amorphous Al2O3 with 7.2 OH per nm², surface Al atom (bonded to 4 O; 3.0 Å below the surface's top heavy atom; one of 4 alike) | PBEsol ΔSCF on r²SCAN+rVV10 geometries (remark: one small patch, and a learned potential made the glass; the surface is metastable, as it has a lower form) | core-level Al 2p3/2 binding-energy shift (relative to the substrate's own line) 0.16 eV